DFT results

## alpha-Al2O3 [#167], complex formed by a hafnium substitutional on aluminum and a zirconium substitutional on aluminum, lowest-energy configuration for each charge state
DD-r²SCAN results
remark: the supercell may bias an open shell's anisotropy; not checked against measurements
formation energy shift per percent of tensile biaxial (001) strain, q = -1, at EF = EV: -735 meV/%
lowest slope of formation energy vs. tensile strain among defect orientations, uniaxial stress along [100], charge -1, Fermi level at the valence band maximum: -302 meV/%
upper limit over orientations of the formation energy vs. tensile strain slope, uniaxial stress along [100], charge -1, Fermi energy at the valence band edge: -236 meV/%